According to rev-vdW-DF2//r2SCAN+rVV10, the etch step *ReO + *O → ReO2(g) (the Re is an adatom, and takes O from the terrace) on Re(0001) with a terrace O density of 1.0 per nm² (1.05 nm² cell) (remark: not checked against measurements; the open-shell product is less sure) has an overall activation energy with desorption included, taken as the largest climb from any state to a later one of 5.61 eV.
According to G₀W₀@r2SCAN + r2SCAN relaxation energies, Mn on C's site in C [Fd-3m] (remark: less sure for a partly filled d or f shell; the host's gap may be too narrow; not converged with the cell's size; not checked against measurements) has a transition level ε(0/−) measured from the VBM of 3.46 eV.
According to scalar-relativistic r2SCAN, an isolated Fe⁰–Pt⁰ atom pair (lowest electronic state found, spin-unrestricted) has a spin-squared expectation value ⟨S²⟩ at 1.3 Å of 2.01, a spin-squared expectation value ⟨S²⟩ at 1.4 Å of 6.02, a spin-squared expectation value ⟨S²⟩ at 1.5 Å of 6.03, a spin-squared expectation value ⟨S²⟩ at 1.6 Å of 6.03, a spin-squared expectation value ⟨S²⟩ at 1.8 Å of 6.04 and a spin-squared expectation value ⟨S²⟩ at 2 Å of 6.04.
At the r2SCAN level, a Zn atom (bonded to 4 O; 2.92 Å from the defect) at interstitial H (charge -1; as H on metal; nearest metals In at 1.8 Å, Ga at 2.7 Å, Ga at 2.7 Å, Zn at 2.8 Å and Zn at 2.9 Å) in amorphous In-Ga-Zn oxide (In:Ga:Zn = 1:3:2) (remark: such values missed their lab check; a learned potential made the glass; usually not the lowest form at this charge) shows a ⁶⁷Zn quadrupole coupling constant (C_Q) of 20.2 MHz and an asymmetry parameter of the nuclear quadrupole interaction of 0.22.
At the rev-vdW-DF2 level, the band of the O-H stretch of hydrogen-bonded OH bonded to two Al (one mode per cell) at the reacting site after the step O-H* + SiCl4 → O-SiCl3* + HCl on hydroxylated α-Al₂O₃(0001) surface with 15.3 bridging OH groups per nm² (1.4 nm² cell) (remark: the product may have lower forms) shows a mean bond distance of the stretching bonds of 0.971 angstrom.
According to r2SCAN-D4//ωB97X-D3(BJ), the gas-phase dissociation ZrCl(OH)2 → Zr(OH)2 + Cl (remark: not checked against measurements; a ground state's spin is unsure) has a 0 K bond dissociation energy of 5.46 eV.
According to PBE0-D3(BJ)//ωB97X-D3(BJ), the entrance-channel complex of the gas-phase BCl₃ + SiCl₃ → BCl₂ + SiCl₄ abstraction (doublet) (remark: not checked against measurements) has an enthalpy change from the free reactants at 298 K of -28.1 kJ mol⁻¹.
At the r2SCAN+rVV10 level, MoO2Cl2 adsorbed on Si(100)-(2×1), with one OH and one H on each dimer, and every OH on the same side of the row (coverage 0.85 per nm², intact) (remark: at best metastable, as a reacted form is lower in r2SCAN+rVV10) shows a surface deformation energy of 0.14 eV, an adsorbate strain energy (distortion/interaction analysis) of 0.58 eV, an adsorbate-surface interaction energy relative to the deformed fragments of -1.67 eV, a nonlocal dispersion contribution to the adsorption energy of -0.37 eV, a ΔE_ZPE on adsorption of 0.02 eV and a highest harmonic wavenumber of the adsorbate of 981 cm-1.
According to PBEsol, Ag_5 cluster on the clean TiN(100) surface (lowest form found, unreacted with the surface) (remark: the same calculation in r2SCAN+rVV10 missed its lab check; a larger cell may hold a lower, longer shape) has an energy released per atom when isolated adatoms aggregate into the cluster (positive if exothermic) of 0.64 eV, a dissociation energy for loss of one atom as an isolated adatom of 0.88 eV, an energy per atom relative to the bulk metal of 0.98 eV, an Eb/n relative to isolated gas-phase atoms (positive = bound) of 2.11 eV and a fragmentation energy into adsorbed clusters of 3 and 2 atoms of 1.45 eV.
According to HSE06, monoclinic P21/c Hf₀.₅Zr₀.₅O₂ doped with 3.12% Ce on the cation sites (stress-free, one quasi-random Zr16Hf15CeO64 cell) (remark: not checked against measurements) has a mean high-frequency relative permittivity of 4.42.
According to ωB97M-V/C-PCM//B3LYP-D4, the aqueous-phase oxidation of GeH₂(SiH₃)-SiH₃ (a cluster representing SiGe) at the Ge-Si bond by the HO₂⁻ ion (1 further explicit water, etchant at 1 mol/L, an alternative to the lowest path found, multistep oxidation) (remark: this method missed its lab check; rough, as a constrained structure stands in for a saddle; with so few waters the separated reactants lie too high, so the etchant seems too reactive; ωB97M-V's barriers for Ge and SiGe are far above those from measured etch rates) has a Gibbs free energy barrier at 25 °C (largest rise from the reactants or any preceding minimum) of 36.0 kJ mol⁻¹.
According to r2SCAN+rVV10//rev-vdW-DF2, CH₂CHCC(ads) → CHCHCC(ads) + H(ads) on RhAl(110) with mixed Al/Rh termination (remark: the same calculation in rev-vdW-DF2 missed its lab check) has a barrier height from the adsorbed reactant to the transition state of 0.45 eV.